Computed values

Formula, Space group, Case, Functional, Remark, Result
CO2_ads → CO_ads + O_ads on silicon-terminated NbSi2(10-12), -, -, harmonic transition-state theory on rev-vdW-DF2, this method missed its lab check on barriers, log10 of the reaction probability per collision from the gas (300 °C) -0.2
ScRuSi, Pnma, -, r2SCAN meta-GGA, not checked against measurements, ballistic conductance per area (across the (001) plane) 0.545 ×10¹⁵ S/m²; ballistic conductance per area (across the (100) plane) 0.389 ×10¹⁵ S/m²; ballistic conductance per area (across the (010) plane) 0.669 ×10¹⁵ S/m²; ballistic conductance per area (across the (110) plane) 0.602 ×10¹⁵ S/m²; ballistic conductance per area (across the (101) plane) 0.484 ×10¹⁵ S/m²; ballistic conductance per area (across the (011) plane) 0.658 ×10¹⁵ S/m²
dissociative ionization of gaseous TaHF3 into TaHF2 + F⁺ + 2 e⁻ by electron impact, -, -, ωB97M-V//ωB97X-D3(BJ), not checked against measurements; a ground state's spin is unsure, thermochemical threshold energy at 0 K 23.46 eV
the gas-phase dissociation Sb(NMe2)3⁺ → Sb(NMe2)2⁺ + NMe2, -, -, ωB97M-V//ωB97X-D3(BJ), not checked against measurements, dissociation energy at 0 K 1.28 eV
NiAl, Pm-3m, "(110)[001] shear at a constant hydrostatic pressure of 8 GPa, other stress components relaxed, stress and strain relative to the hydrostatic state", r2SCAN meta-GGA, past the first instability in r2SCAN, "shortest Ni-Al distance (among the unstrained crystal's neighbours, at the highest stress) 2.31 Å; longest Ni-Al distance (among the unstrained crystal's neighbours, at the highest stress) 2.83 Å; shortest Ni-Ni distance (among the unstrained crystal's neighbours, at the highest stress) 2.69 Å; longest Ni-Ni distance (among the unstrained crystal's neighbours, at the highest stress) 2.98 Å; shortest Al-Al distance (among the unstrained crystal's neighbours, at the highest stress) 2.69 Å; longest Al-Al distance (among the unstrained crystal's neighbours, at the highest stress) 2.98 Å"
surface-bound O atom on Si-terminated CoSi2(111), -, -, rev-vdW-DF2, -, net Bader charge on the adsorbate -1.33 e; work function change on adsorption (one adsorbate per 1.12 nm²) 0.18 eV; highest harmonic wavenumber of the adsorbate 711 cm-1
(2×1)-reconstructed Si0.5Ge0.5(100) surface with each dimer atom terminated by one hydrogen atom, -, "etch step (*Ge)(*GeH)(*Si)SiH + HCl(g) → (*GeH)(*Si)SiHCl + *GeH (HCl breaking the Si-Ge back bond), attack on the 2.40 Å bond of Si, initial distances to H, Si, Ge and Ge of 1.49, 2.36, 2.40 and 2.45 Å respectively, 1.22 nm² slab cell", r2SCAN+rVV10, not checked against measurements; one random arrangement of the alloy, adsorption energy before reaction (negative if bound) -0.20 eV; reaction energy (from the separated reactants to the product) -0.08 eV
LiNbO3-type LiTaO3, -, "point defect Cl_i, chemical potentials referenced to the elemental phases", HSE06 hybrid DFT, a lower state may be missing; an unsure finite-size correction; not checked against measurements, formation energy with Fermi level at valence band top (charge +5) -4.09 eV
corundum (Al2O3), -, "point defect N_O, q = 0, point group C2", RPBE at r2SCAN's lattice, -, mean distance from N to 2 Al neighbours (for the defect's N) 1.882 Å
wurtzite AlN, P63mc, "C on N's site, charge 0, spin 1/2, about Cs symmetry", r2SCAN on HSE06 geometries, -, net spin on all the Al atoms 0.13 electrons; net spin on all the C atoms 0.60 electrons; net spin on all the N atoms 0.27 electrons
amorphous ternary oxide containing indium and gallium in a mole ratio of 3 to 1, -, "In atom (bonded to 5 O; 3.62 Å from the defect) at an O vacancy (charge +2; the missing O was bonded to 3 In; nearest metals In at 2.2 Å, In at 2.3 Å, In at 2.3 Å, In at 3.6 Å and In at 3.6 Å)", HSE06 on r2SCAN geometries, "such values missed their lab check, which had only other elements; a learned potential made the glass", quadrupole coupling C_Q of ¹¹⁵In 195 MHz
"Cu (110), bare", -, "reaction Hf(NMe2)4 → Hf(NMe2)3* + NMe2* (Hf(NMe2)4 = tetrakis(dimethylamido)hafnium) at a full inhibitor layer of butanethiol (bound by BuSH → C4H9S* + ½ H2; 5.6 per nm²), less one molecule per cell,, 1.08 nm² surface unit cell, gas-phase pressure of 10 Pa", transition-state theory on optB88-vdW//r2SCAN+rVV10, "not checked against measurements; a surface atom is drawn up, over an unknown barrier; from a constrained structure, not a true saddle; the inhibitors move aside, over an unknown barrier; with estimated vibrations", log10 of the rate constant of the reaction from the adsorbed state in s⁻¹ (250 °C) -25.4